Calculated properties

| Compound | Functional | Barrier height for holes going from CuInTe₂ to CuGaTe₂ [eV] |
|---|---|---|
| CuInTe₂ (110) [I4̄2d] deposited on CuGaTe₂ (110) [I4̄2d] | r2SCAN+rVV10 with HSE06 band edges | -0.03 |